First-principles data

Hf2Ni2GaBi [Fdd2], As substituting for Bi, 1 in 4 by HSE06 (remark: doubtful: it includes the strain energy of another functional's geometry) → substitution energy E_sub -1.3 eV
vanadium aluminum fluoride VAlF₅ [Immm], (001) slab, 3.8-Å-thick slab by HSE06 → calculated E_g 3.3 eV